When Np3K5O12 [P-62m] is calculated with DFT (r2SCAN), the total magnetic moment per atom is 0.10 μB per atom. We ran DFT (r2SCAN) on WSc2C2 [C2/c] and found that its dip position in the reflection spectrum is 510 nm and its minimum reflectance of the dip is 33 %. When Pt9NiHf2 [P4/mmm] is calculated with DFT (r2SCAN), the calculated bandgap is 0.00 eV. We ran r²SCAN+rVV10 on Pd2TeSe3 [C2/m] and found that its Im ε_inter at ħω = 3 eV is 8.1 and its Im ε_inter at ħω = 5 eV is 2.2. We ran DFT (r2SCAN) on In4Rh5Mg [P4/mmm] and found that its bare conduction-electron plasma energy Ep is 4.36 eV, its lowest principal unscreened plasma frequency is 3.86 eV, its lowest plasmon energy is 12.98 eV, its negative of the ratio of the real to the imaginary part of the permittivity at 633 nm is 0.06, its solar absorptivity of the opaque material is 45 % and its luminous transmittance of a 10 nm thick film is 29 %. We ran DFT (r2SCAN) on InBa3Sb2O9 [P-3m1] and found that its mean Ba Bader volume is 22.3 Å^3, its mean In Bader volume is 11.3 Å^3, its mean Sb Bader volume is 10.0 Å^3 and its mean O Bader volume is 13.4 Å^3. When C4H6ClLiO6 [P-1] is calculated with r²SCAN+rVV10, the formation energy per atom is -0.53 eV/atom. When FeCsSbCl6 [C2] is calculated with r²SCAN+U+rVV10, the average electron effective mass is 24.00 mₑ.